| Crystal | Symmetry | Theory | Remark | Energy of mixing ΔE_mix (reference states: NbSe2 and NbS2, both in space group R3m) [meV/atom] |
|---|---|---|---|---|
| NbSeS | Pm | RPA@r2SCAN | doubtful: the cell and its end members may not have kept one structure | 3.553 |